First-principles data

r²SCAN+rVV10 run on Ba2BiTaO6 [R-3, #148], C on the O site (CO), 1-in-18 replacement finished: ΔE_sub = 8.0 eV